Computed values

LC-ωPBE-D3(BJ)/SMD//B3LYP-D4 predicts that Si-O scission by HF (aqueous, HSQ cluster model SiH2(OH)-OSiH3) (extra explicit waters: 3, etchant: 1 M, mechanism: associative) (remark: this method missed its lab check) has a Gibbs energy barrier at 25 °C (largest rise from the reactants or any minimum reached first) of 46.2 kJ/mol and a log10 of the Eyring rate per bond in s⁻¹ (25 °C, 1 mol/L of etchant) of 4.7.
ωB97M-V//ωB97X-D3(BJ) predicts that the gas-phase proton-transfer reaction SiH2Cl2 + (CH3)3CNH2 → SiHCl2NHC(CH3)3 + H2 has a reaction enthalpy at 298 K of -67.8 kJ/mol, a Gibbs energy of reaction at 100 °C and 1 bar of -48.3 kJ/mol, a Gibbs energy of reaction at 200 °C and 1 bar of -42.9 kJ/mol, a Gibbs energy of reaction at 300 °C and 1 bar of -37.8 kJ/mol and a Gibbs energy of reaction at 400 °C and 1 bar of -32.8 kJ/mol.